Compound, Symmetry, System, Functional, Remark, Result
the first intermediate in the aqueous cleavage of the Si-O bond of Si(OSiH3)F2-OSiH3 (a cluster model of SiO2) by F⁻, -, "2 further explicit waters, etchant at 1 mol/L, associative path; at this point: adduct", ωB97M-V/SMD//B3LYP-D4, -, Wiberg bond index (WBI) for the Si-O bond to the departing group 0.69; IAO charge on the central Si atom 1.99 e; q_IAO(leaving O) -1.02 e
single Si adatom on the Pt(100) surface, -, -, RPBE, the same calculation in r2SCAN+rVV10 missed its lab check on barriers, lowest-barrier direction's hop activation energy 1.458 eV
bare (0001)-oriented ruthenium surface, -, "C atom (bonded to 3 H and C; one of 2 alike) of intact adsorbed iPrOH, coverage 0.99 per nm²", r²SCAN ΔSCF on r²SCAN+rVV10 geometries, not checked against measurements, "core-level C 1s binding-energy shift (relative to C bonded to 3 H and C in gaseous iPrOH, a mean over 2 such atoms, after adding the adsorbate-free surface's work function) -0.95 eV; initial-state part of the C 1s shift (relative to C bonded to 3 H and C in gaseous iPrOH, a mean over 2 such atoms, after adding the adsorbate-free surface's work function) 1.32 eV; final-state (screening) part of the C 1s shift (relative to C bonded to 3 H and C in gaseous iPrOH, a mean over 2 such atoms, after adding the adsorbate-free surface's work function) -2.27 eV"
atomic I adsorbed on Si-terminated CoSi2(111) precovered with 1.3 iPr-amd per nm², -, "1.49 nm² cell, iPr-amd: N,N'-diisopropylacetamidinate", RPBE//rev-vdW-DF2, the same calculation in rev-vdW-DF2 missed its lab check on clean surfaces; the clean surface's cell may differ in width, adsorption energy penalty vs. the clean surface (positive = weaker binding) 0.19 eV
isolated HfO2(100) slab of 8 cation layers cleaved from the bulk polar orthorhombic Pmn21 phase, -, "indexed on a 3.4 × 5.1 × 3.8 Å cell, with 3 H2O taken up on each face per 39 Å² cell", r²SCAN+rVV10, not checked against measurements; sensitive to the arrangement of H, absolute vacuum-level difference between the two surfaces 0.00 eV; shift in bulk-based ionization potential from the bare-slab value (averaged over both surfaces) 0.23 eV
hexagonal GaN, -, "Sc–Mn defect pair (Sc_Ga–Mn_Ga), charge 0, spin 2, about Cs symmetry", PBEsol on HSE06 geometries, -, total spin-up minus spin-down population of the Ga atoms 0.15 electrons; total spin-up minus spin-down population of the Mn atoms 3.52 electrons; total spin-up minus spin-down population of the N atoms 0.32 electrons; total spin-up minus spin-down population of the Sc atoms 0.02 electrons
(101)-oriented α-cristobalite SiO2 with a single-silanol surface concentration of 4.9 × 10¹⁴ cm⁻², -, "surface O atom (bonded to H and Si, and to W of the adsorbate; donating an H bond to O; 0.1 Å below the adsorbate-free surface's top heavy atom) beside the adsorbed product of the step O-WCl3(OH)* + H2O → O-WCl2(OH)2* + HCl (earlier: WCl5 binds at O-H and loses Cl as HCl, then H2O replaces the grafted group's Cl with OH, releasing HCl), coverage 0.61 per nm²", r²SCAN+rVV10, the product may have lower forms, bonded O–H distance 0.97 Å; bonded O–Si distance 1.68 Å; substrate–adsorbate bond distance d(O–W) 2.34 Å; H···O distance of the donated hydrogen bond 2.27 Å
[VCl5(H2O)]⁻ dissolved in water, -, "octahedral, doublet", ωB97M-V/SMD//B3LYP-D4 with no outer waters, -, minimum vanadium–chlorine Wiberg bond index 0.64; largest V–Cl Wiberg bond order 0.86; Wiberg bond order between V and coordinated water 0.24
interstitial Cl in non-crystalline Ga-Zn oxide of metal ratio Ga:Zn = 2:1, -, "at a site where it rests at charge -1 as a chloride ion, with Cl bonded to Ga at 2.21 Å, Fermi level at the conduction band minimum, against ½Cl2", HSE06 hybrid DFT, a learned potential made the glass; not checked against measurements; one site in one model, E_f (q = -1) -1.83 eV
3C-CSi, -, "vacancy–N defect pair (Vac_Si–N_C), 3C polytype, charge -1, spin 1, about C3v symmetry", PBEsol on HSE06 geometries, -, total spin-up minus spin-down population of the C atoms 1.84 electrons; total spin-up minus spin-down population of the N atoms 0.01 electrons; total spin-up minus spin-down population of the Si atoms 0.15 electrons
"vacancy-compensated Tm-doped ZrO2 (monoclinic, P21/c) with 18.8% Tm on cation sites and 4.69% vacancies on O sites", -, "stress-free, one quasi-random Zr26Tm6O61 cell", DFT (PBEsol), not checked against measurements; the polar phase is strongly distorted; the monoclinic phase is strongly distorted, energy relative to the polar orthorhombic Pca2_1 phase -20.8 meV per formula unit
shorted capacitor of wurtzite AlN (0001) on Pt(111) and under Ti-ended TiN(111), -, "8 cation planes thick, fcc Pt and rock-salt TiN strained to fit the film, abrupt single-domain model, polarized away from the top interface, at the interface that the polarization points away from", r²SCAN+rVV10, not checked against measurements, areal density of N(film)–Ti(electrode) contacts 12.0 per nm²; smallest interatomic separation between film-side N and electrode-side Ti 2.03 Å; mean separation of film N and electrode Ti atoms in contact across the interface 2.03 Å; areal density of Al(film)–Ti(electrode) contacts 36.0 per nm²; smallest interatomic separation between film-side Al and electrode-side Ti 3.17 Å; mean separation of film Al and electrode Ti atoms in contact across the interface 3.17 Å
reaction Ti(CH3)2Cp2* → Ti(cyclo[CCHCHCHCH])(CH3)2(Cp)* + H* on Si-terminated C54-TiSi2(111) precovered with 13.2 H per nm², -, 1.82 nm² cell, rev-vdW-DF2, "this method missed its lab check on clean surfaces' barriers; the surface itself rearranges; the layer rearranges into a lower form than its reference; the layer has a lower arrangement that the search missed; counts from the reactant's rearranged layer; the top may be too high, as its layer is in a higher form than the reactant's; the search may have missed a lower arrangement of the layer; may include a further rebuilding of the surface", transition-state energy relative to the adsorbed reactant 1.65 eV
Si2Zr, #63, "C49 structure, axes c < a < b, in shear on (010) along [100], other stresses relaxed", r2SCAN meta-GGA, -, strain normal to the shear plane at 18.6% shear strain 4.8 %; strain normal to the shear plane at 19.2% shear strain 5.2 %; strain normal to the shear plane at 19.7% shear strain 5.2 %; strain normal to the shear plane at 20.1% shear strain 5.2 %; strain normal to the shear plane at 21% shear strain 5.3 %
amorphous 1:1:4 indium-gallium-zinc oxide, -, metal atom (of those within 4 Å) whose 1s level changes most at interstitial H (charge +1), HSE06 on r²SCAN geometries, such values missed their lab check; a learned potential made the glass; some sites include a lasting rearrangement of the glass, "absolute ⁶⁷Zn C_Q (mean of 14 sites where that metal is Zn) 25.0 MHz; min abs(C_Q) of ⁶⁷Zn over 14 sites where the atom is Zn 7.3 MHz; ⁶⁷Zn NMR quadrupolar coupling magnitude abs(C_Q), highest of 14 Zn sites 57.3 MHz; site-to-site variation in the absolute ⁶⁷Zn quadrupole coupling constant C_Q (1σ, 14 zinc sites) 14.2 MHz; mean abs(C_Q) of ⁷¹Ga for 4 sites with Ga as that atom 15.4 MHz; min abs(C_Q) of ⁷¹Ga for 4 sites with Ga as that atom 8.0 MHz"
a-Al2O3 on a-InGaZnO4, -, Al atom (bonded to 4 O at 1.76 to 2.19 Å and 1 S at 2.16 Å; bonded to the added S; 3.1 Å into the amorphous Al2O3 from the interface) at an O vacancy with added S (charge 0; 5.3 Å into the amorphous Al2O3 from the interface) in a stack, HSE06 ΔSCF, atoms' shifts narrowly missed their lab check; one small model of the interface; the frozen core made Al's shifts 12% off in test molecules, "Al 2p BE shift (reference: mean peak position inside the amorphous Al2O3, defect absent) -0.16 eV"
CNTi2, #141, "diffusion of interstitial B, at the highest saddle for diffusion in three dimensions, B next to 1 N and 1 C", r2SCAN meta-GGA, -, "lower B vibrational frequency ħω normal to the jump path in a rigid host lattice 114 meV; ħω of B (stiffer of two modes perpendicular to the path, fixed host) 149 meV"
amorphous In-Zn oxide (In:Zn = 5:1), -, "O atom (bonded to 4 In; 3.60 Å from the defect) at an O vacancy (charge 0; the missing O was bonded to 3 In and 1 Zn; nearest metals In at 2.0 Å, In at 2.2 Å, In at 2.5 Å, Zn at 3.3 Å and In at 3.5 Å)", r2SCAN meta-GGA, not checked against measurements; a learned potential made the glass; it may ionize in a larger cell; with the core hole its sign may differ, O 1s BE shift (initial state only) vs. mean O BE of the defect-free film -0.15 eV; initial-state O 1s core-level shift (CLS) from the same atom's binding energy in the pristine structure -0.03 eV
amorphous 10:1:1 indium-gallium-zinc oxide, -, "O atom (neighbours Ga at 1.87 Å (which has 4 O), Ga at 1.88 Å (4 O), In at 2.07 Å (4 O)), defect-free, quenched sample 6, 1 eV broadening, energy scale calibrated to ZnO's measured peak", LAK with a full core hole on r²SCAN geometries, not checked against measurements; a learned potential made the glass, "O K-edge XANES peak height (absolute cross section, peak 1 of 4) 0.95 Mb; O K-edge XANES peak height (absolute cross section, 2nd of 4 peaks) 1.00 Mb; O K-edge XAS peak height (absolute cross section, 3rd of 4 peaks) 0.85 Mb; O K-edge absorption cross section at the 4th of 4 peaks 0.36 Mb"
"hydroxylated α-Al2O3(1-102), with 4.1 terminal OH and 4.1 bridging OH per nm², after replacing 5.8 OH per nm² by F", -, 1.22 nm² cell, HSE06//r²SCAN+rVV10, "a rebuilt layer, which a real surface needn't reach; the starting surface has a lower form", "vacuum level shift relative to the unmodified surface, referenced to the electrostatic potential deep in the slab 1.05 eV"
uncoated AlN(10-10) substrate, -, "ordered monolayer of the phosphonic acid C10H6F17O3P (R-PO(OH)2 → RPO3H* + H*, R = 1H,1H,2H,2H-perfluorodecyl, H* on a surface anion), 2.16 molecules per nm², 1 per cell", rev-vdW-DF2, "protons moved, so the layer isn't quite the equation's product", "number of gauche defects in the tails 0 per cell; average number of bonds between adsorbate and surface, Nb 2 per molecule; mean O_ads–Al_surf bond length 1.76 Å"
reaction Al(Cp)* → Al* + (Cp)* on Al/Ru-terminated RuAl(110), -, -, optB88-vdW//rev-vdW-DF2, "the same calculation in rev-vdW-DF2 missed its lab check; an adsorbate's ring lies on the surface, and has nearly left its metal", transition-state energy relative to the adsorbed reactant 0.29 eV
aqueous-phase scission of the Si-O linkage by OH⁻ in the Si(CH3)(OH)2-OSiH3 cluster representing an organosilicate low-κ dielectric, -, "no further explicit waters, etchant at 1 mol/L, associative path", DLPNO-CCSD(T)/CBS//B3LYP-D4 plus ωB97M-V/SMD solvation, this method missed its lab check; with so few waters the barrier may be far off, largest free energy barrier at 25 °C measured from the reactants or any preceding minimum 60.1 kJ mol⁻¹; log10(k_Eyring/s⁻¹) per bond at 25 °C with 1 mol/L etchant 2.3
amorphous form of InGaZnO4, -, "O atom (bonded to 1 Ga and 3 Zn; 3.92 Å from the defect) at interstitial H (charge +1; as a hydroxyl; nearest metals Ga at 2.3 Å, In at 2.5 Å, Zn at 2.5 Å, In at 2.8 Å and In at 3.4 Å)", LAK on r²SCAN geometries, such values missed their lab check; a learned potential made the glass; includes a lasting rearrangement of the glass, ¹⁷O quadrupole coupling constant (C_Q) -2.52 MHz
interstitial O near the interface of amorphous HfO2 on amorphous In2O3, -, "5.0 Å into the amorphous In2O3 from interface 2, bonded to 2 In + 1 O at charge +2, bonded to 3 In at charge -2", HSE06 hybrid DFT, one site in one model; a metastable level; the glass itself may hold the carrier; the defect moves or rebonds away from this site; its depth differs with its charge; this method missed its lab check; includes rebonding, "mass-weighted atomic displacement on charge capture or emission, ΔQ (+2/+1) 9.2 amu^½ Å"
"OH-covered β-Ga2O3(010) (terminal hydroxyl density 5.8 nm⁻², bridging hydroxyl density 5.8 nm⁻²)", -, "reacted Hf(NMe2)4 (turned into C8H26HfN4 (with H2 from the slab, on O)), coverage 0.73 per nm²", r²SCAN on r²SCAN+rVV10 geometries, other products may be lower, vacuum level with the adsorbate relative to that of the adsorbate-free surface -0.74 eV
clean GaP(110), -, "reaction Bi(CH3)3(g) → Bi(CH3)2* + CH3* (dissociative adsorption; Bi(CH3)2 goes to the P atom and CH3 to the Ga atom) at two bonded surface atoms (bare Ga and bare P), 1.25 nm² cell", r²SCAN+rVV10, -, saddle-point distance R(Bi···P) of the bond formed in the reaction 3.14 Å; saddle-point distance R(C···Ga) of the bond formed in the reaction 2.08 Å; TS bond length of the scissile Bi-C bond 2.85 Å
O vacancy near the interface of SiO2 on Si-strained Si0.5Ge0.5(001), -, "5.7 Å into the amorphous SiO2 from interface 1, total charge 0, reaction: Si-Si + H2 → Si-H + H-Si", r²SCAN+rVV10, one path at one site in one model; the reactants have a lower arrangement; not checked against measurements, "forward reaction barrier 1.68 eV; energy difference between final and initial states, E_f − Ei -1.68 eV"
non-polar orthorhombic (Pbcn) HfO2 with Sc on 6.25% of the cation sites and Mo on 3.12% of the cation sites, -, "stress-free, one quasi-random Hf29Sc2MoO64 cell", DFT (PBEsol), not checked against measurements, shortest pseudocubic lattice parameter 4.893 Å; middle pseudocubic lattice parameter 5.193 Å; longest pseudocubic lattice parameter 5.714 Å
Mo(110) with no preadsorbed species, -, "band of the rock of CH2 bonded to two Mo and O (mixed with the twist of CH2 bonded to two Mo and O; one mode per cell) at the reacting site after the step OMe* → H2C=O* + H* (earlier: OMe is adsorbed alone), 1.1 nm² cell", r²SCAN+rVV10, the product may have lower forms, portion of the band attributable to the stated motion 73 %
beta-N4Si3, -, "Si–Hf defect pair (Si_N–Hf_Si), in its lowest form at each charge", HSE06 hybrid DFT, the pair may not be bound; not checked against measurements, (-/2-) level relative to the valence band maximum 4.65 eV; pressure coefficient of the (-1/-2) charge transition level with respect to the valence band edge 2 meV/GPa; rate of change with pressure of EC − ET for the (-1/-2) level 12 meV/GPa
dissociation of adsorbed AlH(CH3)2 into adsorbed AlH(CH3) and CH3 on the Al-terminated NiAl(100) surface, -, -, harmonic transition-state theory on rev-vdW-DF2, this method missed its lab check on barriers; the saddle has no imaginary mode on a rigid slab, "log10(k1/s⁻¹), forward step, T = 200 °C 12.6; log10(k1/s⁻¹), forward step, T = 300 °C 12.6; log10(k1/s⁻¹), forward step, T = 400 °C 12.6; 300 °C reverse rate constant per site at unit coverages, log10(k/s⁻¹) 6.0; log10 of the reaction probability per gas-surface collision at 300 °C 0.0"